DFT results

## CdPbCu4O6 in Pmm2
r²SCAN+D3(BJ) results
remark: doubtful: it includes the strain energy of another functional's geometry
ΔHf: -0.85 eV per atom